Calculated properties

vitreous LaAlO3, reaction La-O + HF → La-F + H-O of one molecule with one La-O bond, at one 2.5 Å bond picked as typical, with the attacked La bonded to 6 O, and the leaving O to 1 Al and 3 La at angles of 94°, 98° and 141° to the bond, in the product by r2SCAN+rVV10 (remark: a learned potential made the glass; other bonds change too; the molecule falls apart with no barrier) → d(La–O) between the attacked and leaving atoms 3.67 Å, r(La_attacked–F_molecule) 2.64 Å, F(molecule)–H(transferred) distance 1.59 Å, distance between the leaving-group oxygen and the transferring hydrogen 0.97 Å